Computed values

crystal  space group  case  method  remark  net spin moment [μB/atom]
YVGe3  Cmmm  -  DFT (PBE)  -  0.00
WCo2Al  Fm-3m  spins alternating (110) planes  SCAN  -  0.00
Mn₂LiF₅  Cmcm  -  PBE+U  -  0.00
FeCoB2  P21/m  +4.5% uniaxial strain along [001], other dimensions held  DFT (PBEsol)  -  0.29
CrNi3  R-3m  -  r2SCAN meta-GGA  -  0.43
CuNi₂  I4/mmm  -  LDA (VWN)  -  0.30
ilmenite-type manganese metastannate  -  -  PBE0  -  0.00
NiCo₂Fe₃  P4/mmm  -  DFT (PBE)  -  2.08
InMn₂NaTe₄  I-42m  [110] axis strained uniaxially by +3%  DFT (PBE)  -  0.00
MnCdTe₂  R3m  -  rSCAN  not the ground state  1.25
rutile-type vanadium difluoride  -  (001)-plane biaxial strain: +0.5%  WC+U  -  1.00
corundum vanadium trioxide  R-3c  [0001] axis strained uniaxially by +2.4%  r2SCAN+rVV10  -  0.53
RuCoSi₂  Pmm2  cell parameters taken from CoNiSi₂  DFT (PBE)  -  0.12
Fe3Pt4Ni5  Pmmm  +2.4% uniaxial strain along [001], other dimensions held  DFT (PBEsol)  -  1.15
VRbCl₃  P6₃/mmc  (0001)-plane biaxial strain: +1.5%  DFT (PBE)  -  0.60
Ni₁₁PdFe₂Mn₂  Amm2  +2% (100) biaxial strain, out-of-plane dimension fixed  DFT (PBEsol)  -  1.23